compound, case, functional, remark, result
formation of Mo(CH₃NCH₂)(N(CH₃)₂)3* and H* from Mo(N(CH₃)₂)4* on the (110) surface of Mo with C preadsorbed at an areal density of 9.1 nm⁻², surface cell area 1.75 nm², harmonic transition-state theory on RPBE//rev-vdW-DF2, the surface itself rearranges; the layer rearranges into a lower form than its reference; it may split as it lands; the layer has a lower arrangement that the search missed; counts from the reactant's rearranged layer; may include a further rebuilding of the surface, log10 of the forward rate constant in s⁻¹ (200 °C) 4.5; log10 of the forward rate constant in s⁻¹ (300 °C) 5.9; log10 of the forward rate constant in s⁻¹ (400 °C) 6.9
"loss of one H atom from adsorbed NH₂N to the Ru(101̄5) surface, leaving NHN* and H*", -, harmonic transition-state theory on rev-vdW-DF2, this method missed its lab check on barriers, "log10 of the forward rate constant in s⁻¹ (200 °C) 7.5; log10 of the forward rate constant in s⁻¹ (300 °C) 8.5; log10 of the forward rate constant in s⁻¹ (400 °C) 9.2; log10 of the backward rate constant in s⁻¹ (300 °C, per site at unit coverages) -0.1"
dissociation of adsorbed AlH₂I into adsorbed AlHI and H on the Al/Rh-terminated RhAl(110) surface, -, harmonic transition-state theory on optB88-vdW//rev-vdW-DF2, the same calculation in rev-vdW-DF2 missed its lab check on barriers; a bond is so stretched that an adsorbate may be little more than its pieces, "log10 of the forward rate constant in s⁻¹ (200 °C) 12.9; log10 of the forward rate constant in s⁻¹ (300 °C) 12.9; log10 of the forward rate constant in s⁻¹ (400 °C) 12.9; log10 of the backward rate constant in s⁻¹ (300 °C, per site at unit coverages) 11.7"
"decomposition HCN* → CH* + N* over MnP-structured RhSi (011), Si termination, axes b < a < c", -, harmonic transition-state theory on r2SCAN+rVV10//rev-vdW-DF2, the same calculation in rev-vdW-DF2 missed its lab check on barriers, "log10 of the forward rate constant in s⁻¹ (200 °C) -12.8; log10 of the forward rate constant in s⁻¹ (300 °C) -8.3; log10 of the forward rate constant in s⁻¹ (400 °C) -5.2; log10 of the backward rate constant in s⁻¹ (300 °C, per site at unit coverages) 3.3; log10 of the reaction probability per collision from the gas (300 °C) -15.2"
SiHF₃* → SiHF₂* + F* on the Si-terminated tetragonal MoSi₂(112) surface, -, harmonic transition-state theory on RPBE//rev-vdW-DF2, -, "log10 of the forward rate constant in s⁻¹ (200 °C) 0.5; log10 of the forward rate constant in s⁻¹ (300 °C) 2.4; log10 of the forward rate constant in s⁻¹ (400 °C) 3.8; log10 of the backward rate constant in s⁻¹ (300 °C, per site at unit coverages) -3.9; log10 of the reaction probability per collision from the gas (300 °C) -13.7"
the reaction NiCp2* → Ni(Cp)* + (Cp)* on Ni-terminated δ-Ni2Si(100) (axes b < a < c) precovered with 6.4 CH3 per nm², 1.57 nm² cell, harmonic transition-state theory on rev-vdW-DF2, "this method missed its lab check on clean surfaces' barriers; a lower path may have been missed; DFT didn't follow the whole path; may be too fast, as any rise to the separated fragments isn't counted", "log10 of the forward rate constant in s⁻¹ (200 °C) -4.6; log10 of the forward rate constant in s⁻¹ (300 °C) -1.5; log10 of the forward rate constant in s⁻¹ (400 °C) 0.6; log10 of the reaction probability per collision from the gas (300 °C, if the layer doesn't block it) -12.2"
reaction AlH2(Cp)* → AlH2* + (Cp)* on Al/Sc-terminated Al3Sc(111), -, harmonic transition-state theory on RPBE//rev-vdW-DF2, -, "log10 of the forward rate constant in s⁻¹ (200 °C) 10.4; log10 of the forward rate constant in s⁻¹ (300 °C) 10.8; log10 of the forward rate constant in s⁻¹ (400 °C) 11.1; log10 of the backward rate constant in s⁻¹ (300 °C, per site at unit coverages) 3.9; log10 of the reaction probability per collision from the gas (300 °C) -0.8"
the reaction cyclo[C(CCH3)CHCHCHCH]* → cyclo[C(CCH3)CCHCHCH]* + H* on Si-terminated CoSi2(111), -, harmonic transition-state theory on r2SCAN+rVV10//rev-vdW-DF2, the same calculation in rev-vdW-DF2 missed its lab check on barriers, "log10 of the forward rate constant in s⁻¹ (200 °C) 9.1; log10 of the forward rate constant in s⁻¹ (300 °C) 9.9; log10 of the forward rate constant in s⁻¹ (400 °C) 10.4; log10 of the backward rate constant in s⁻¹ (300 °C, per site at unit coverages) 8.7"
CHCCHCHCHC_ads → CCHCHCHC_ads + CH_ads step on the Ru/Si-terminated surface of CsCl-type RuSi(110), -, harmonic transition-state theory on r2SCAN+rVV10//rev-vdW-DF2, "the same calculation in rev-vdW-DF2 missed its lab check on barriers; the barrier may be too low, as DFT didn't follow the whole path", "log10 of the forward rate constant in s⁻¹ (200 °C) -2.9; log10 of the forward rate constant in s⁻¹ (300 °C) -0.1; log10 of the forward rate constant in s⁻¹ (400 °C) 1.9; log10 of the backward rate constant in s⁻¹ (300 °C, per site at unit coverages) 4.2"
reaction Al(Me-amd)* → Al* + Me-amd* on Rh(111), "Me-amd: N,N'-dimethylacetamidinate", harmonic transition-state theory on optB88-vdW//rev-vdW-DF2, the same calculation in rev-vdW-DF2 missed its lab check on barriers, "log10 of the forward rate constant in s⁻¹ (200 °C) 2.0; log10 of the forward rate constant in s⁻¹ (300 °C) 3.4; log10 of the forward rate constant in s⁻¹ (400 °C) 4.4; log10 of the backward rate constant in s⁻¹ (300 °C, per site at unit coverages) 10.3"
CHNH₂* dissociation to NH₂* + CH* on Al₃Ti(110)-Al, -, harmonic transition-state theory on rev-vdW-DF2, this method missed its lab check on barriers, "log10 of the forward rate constant in s⁻¹ (200 °C) 8.2; log10 of the forward rate constant in s⁻¹ (300 °C) 9.2; log10 of the forward rate constant in s⁻¹ (400 °C) 9.9; log10 of the backward rate constant in s⁻¹ (300 °C, per site at unit coverages) -2.4"
dissociation of adsorbed AlHCl₂ into adsorbed AlHCl and Cl on the Al/Co-terminated CoAl(110) surface, -, harmonic transition-state theory on RPBE//rev-vdW-DF2, -, "log10 of the forward rate constant in s⁻¹ (200 °C) 10.4; log10 of the forward rate constant in s⁻¹ (300 °C) 10.7; log10 of the forward rate constant in s⁻¹ (400 °C) 11.0; log10 of the backward rate constant in s⁻¹ (300 °C, per site at unit coverages) 9.5; log10 of the reaction probability per collision from the gas (300 °C) 0.0"
CCHCC* dissociation into CHC* and C2* on Ir(211), -, harmonic transition-state theory on rev-vdW-DF2, this method missed its lab check on barriers, "log10 of the forward rate constant in s⁻¹ (200 °C) 2.8; log10 of the forward rate constant in s⁻¹ (300 °C) 4.7; log10 of the forward rate constant in s⁻¹ (400 °C) 6.1; log10 of the backward rate constant in s⁻¹ (300 °C, per site at unit coverages) -3.9"
CH₃CCHCCH₃(a) → CH₃CCHCCH₂(a) + H(a) on the Al-terminated (100) face of RuAl, -, harmonic transition-state theory on r2SCAN+rVV10//rev-vdW-DF2, the same calculation in rev-vdW-DF2 missed its lab check on barriers, "log10 of the forward rate constant in s⁻¹ (200 °C) -1.1; log10 of the forward rate constant in s⁻¹ (300 °C) 1.2; log10 of the forward rate constant in s⁻¹ (400 °C) 2.9; log10 of the backward rate constant in s⁻¹ (300 °C, per site at unit coverages) 4.7"
reaction CpH* → (Cp)* + H* on Mo/N-terminated β-Mo2N(001), -, harmonic transition-state theory on optB88-vdW//rev-vdW-DF2, the same calculation in rev-vdW-DF2 missed its lab check on barriers, "log10 of the forward rate constant in s⁻¹ (200 °C) 2.6; log10 of the forward rate constant in s⁻¹ (300 °C) 4.6; log10 of the forward rate constant in s⁻¹ (400 °C) 6.0; log10 of the backward rate constant in s⁻¹ (300 °C, per site at unit coverages) 3.7; log10 of the reaction probability per collision from the gas (300 °C) 0.0"
CHNC* dissociation into CH* and CN* on Ni(111), -, harmonic transition-state theory on optB88-vdW//rev-vdW-DF2, the same calculation in rev-vdW-DF2 missed its lab check on barriers, "log10 of the forward rate constant in s⁻¹ (200 °C) 9.5; log10 of the forward rate constant in s⁻¹ (300 °C) 10.2; log10 of the forward rate constant in s⁻¹ (400 °C) 10.7; log10 of the backward rate constant in s⁻¹ (300 °C, per site at unit coverages) 3.5"
fragmentation Ta(NH₂)(HF)F₄(a) → Ta(NH₂)F₄(a) + HF(a) on (101̄1)-oriented ε-TaN with nitrogen termination, -, harmonic transition-state theory on RPBE//rev-vdW-DF2, "the barrier may be far too high, as the path may not begin at the reactant's lowest pose; no saddle, as the path falls straight to the products; a reactant or product has no intact minimum", log10 of the forward rate constant in s⁻¹ (200 °C) 5.6; log10 of the forward rate constant in s⁻¹ (300 °C) 7.1; log10 of the forward rate constant in s⁻¹ (400 °C) 8.1
the reaction SiHF3* → SiF3* + H* on Ni/Si-terminated NiSi(010) (axes b < a < c), -, harmonic transition-state theory on RPBE//rev-vdW-DF2, "the reactant is unbound in this method, so this means little", log10 of the forward rate constant in s⁻¹ (200 °C) 13.0; log10 of the forward rate constant in s⁻¹ (300 °C) 13.1; log10 of the forward rate constant in s⁻¹ (400 °C) 13.1
formation of cyclo[CCHCH₂CHCHCH]* and H* from cyclo[CCHCH₂CH₂CHCH]* on the Co(0001) facet, -, harmonic transition-state theory on optB88-vdW//rev-vdW-DF2, the same calculation in rev-vdW-DF2 missed its lab check on barriers, "log10 of the forward rate constant in s⁻¹ (200 °C) 10.2; log10 of the forward rate constant in s⁻¹ (300 °C) 10.7; log10 of the forward rate constant in s⁻¹ (400 °C) 11.0; log10 of the backward rate constant in s⁻¹ (300 °C, per site at unit coverages) 7.8"
reaction cyclo[CH2CH2CHCHCH]* → CpH* + H* on Al-terminated γ-TiAl(110), -, harmonic transition-state theory on rev-vdW-DF2, this method missed its lab check on barriers, "log10 of the forward rate constant in s⁻¹ (200 °C) 5.0; log10 of the forward rate constant in s⁻¹ (300 °C) 6.4; log10 of the forward rate constant in s⁻¹ (400 °C) 7.4; log10 of the backward rate constant in s⁻¹ (300 °C, per site at unit coverages) 5.3"
SiClCH₂CHCH₂* dissociation to CH₂CHCH₂* + SiCl* on NiSi₂(111)-Si, -, harmonic transition-state theory on RPBE//rev-vdW-DF2, -, "log10 of the forward rate constant in s⁻¹ (200 °C) 8.6; log10 of the forward rate constant in s⁻¹ (300 °C) 9.6; log10 of the forward rate constant in s⁻¹ (400 °C) 10.3; log10 of the backward rate constant in s⁻¹ (300 °C, per site at unit coverages) 12.3"
decomposition of adsorbed SiHOC(CH₃)(CHC(CH₃)(O)) to adsorbed acetylacetonate and adsorbed SiH on the silicon-terminated (011) surface of PtSi (indexed with b < a < c), acac: acetylacetonate, harmonic transition-state theory on optB88-vdW//rev-vdW-DF2, the same calculation in rev-vdW-DF2 missed its lab check on barriers; a much lower path may exist, "log10 of the forward rate constant in s⁻¹ (200 °C) -1.3; log10 of the forward rate constant in s⁻¹ (300 °C) 1.5; log10 of the forward rate constant in s⁻¹ (400 °C) 3.5; log10 of the backward rate constant in s⁻¹ (300 °C, per site at unit coverages) 4.8"
reaction TiF4* + Si* → TiF3* + SiF* on Si-terminated C54-TiSi2(111), -, harmonic transition-state theory on RPBE//rev-vdW-DF2, "the surface itself rearranges; the saddle is only one stage's, and another may be higher; DFT didn't follow the whole path", "log10 of the forward rate constant in s⁻¹ (200 °C, per site at unit coverages) 4.3; log10 of the forward rate constant in s⁻¹ (300 °C, per site at unit coverages) 5.6; log10 of the forward rate constant in s⁻¹ (400 °C, per site at unit coverages) 6.6"
AlH(N(CH₃)₃)* → AlH* + N(CH₃)₃* on the W(110) surface, -, harmonic transition-state theory on rev-vdW-DF2, this method missed its lab check on barriers, "log10 of the forward rate constant in s⁻¹ (200 °C) 2.0; log10 of the forward rate constant in s⁻¹ (300 °C) 3.9; log10 of the forward rate constant in s⁻¹ (400 °C) 5.3; log10 of the backward rate constant in s⁻¹ (300 °C, per site at unit coverages) 7.7"